Calculated properties

compound	method	remark	thermochemical threshold energy at 0 K [eV]
gas-phase dissociative electron attachment e⁻ + TiPh(OMe)3 → Ti(OMe)3 + Ph⁻	PBE0-D3(BJ)//ωB97X-D3(BJ)	not checked against measurements	1.85